Simulation summary

We ran rVV10 on a sheet of TaWS3Se in Pm (1 layer) (remark: doubtful) and found that its vacuum work function is 5.63 eV.
We ran DFT (PBEsol) on Y₅PtSe₄ in I4/mmm, #139 and found that its incompressibility is 84 GPa.
We ran DFT (r2SCAN) on MgSn₄Te₅ in I4/m, #87 and found that its volume per atom is 31.3 Å³/atom.
We ran DFT (PBEsol) on neutral v_N (site 1 of 4) in NbW₂AlN₄ in Pm, #6 (32-atom cell) (remark: doubtful: the average over energy may be far from the value at the Fermi level itself, and can even change the other way) and found that its DOS within ~0.4 eV of EF is 0.448 states/eV per atom.
When a two-dimensional structure of W₄MoS₆Te₄ in Cm, #8 (1 layer) is calculated with HISS+SOC, the theoretical direct gap Eg,dir is 1.575 eV.
When the (100) surface of HgGeSe in Pmn21 (7.8 Å film) is calculated with DFT (r2SCAN), the VBM depth below vacuum is 5.00 eV.
We ran DFT (r2SCAN) on Pt_Ir (site 2 of 2) in TaIr in Pmma, #51 (1 in 12) and found that its lattice parameter a is 13.78 Å, its lattice parameter b is 2.856 Å, its cell length c is 4.839 Å, its mean dopant–neighbour distance over the 12 closest atoms is 2.827 Å and its lattice volume change on a per-atom basis is 0.088 %.
We ran rev-vdW-DF2 on Bi₆Se₄S₂Te₃ in Cm, #8 and found that its alloy formation enthalpy from the R-3m parent compounds Bi₂Se₂Te and Bi₂S₂Te is 0.707 meV atom⁻¹.
When CdZnS₂ in I-42d, #122 is calculated with rMS-RPBEl (remark: doubtful: it includes the strain energy of another functional's geometry), the E_form is -0.62 eV per atom.
We ran DFT (r2SCAN) on neutral Ga_Mg in MgPd₂Ga in P4/mmm, #123 (32-atom cell, from the pure elements) and found that its formation energy is 0.41 eV.
We ran DFT (r2SCAN) on Sc₃C in R-3m, #166 and found that its DOS within ~0.4 eV of EF is 1.078 states/eV per atom.
When a neutral O interstitial in Zr3TiMoC5 in Cm (30-atom cell, from the pure elements) is calculated with DFT (PBEsol), the formation energy is 0.58 eV.